Simulation summary

## hydroxylated α-cristobalite SiO2(101) (single silanols, 4.9 OH/nm²), N atom (in C16H42N4Zr; bonded to H, 2 C and Zr) of reacted Zr(NEt2)4 (turned into C16H42N4Zr (with H2 from the slab, on O)), surface coverage 0.61 nm⁻²
PBEsol ΔSCF on r²SCAN+rVV10 geometries results
remark: not checked against measurements; other products may be lower
core-level N 1s binding-energy shift (relative to N bonded to 2 C and Zr in gaseous Zr(NEt2)4): 2.99 eV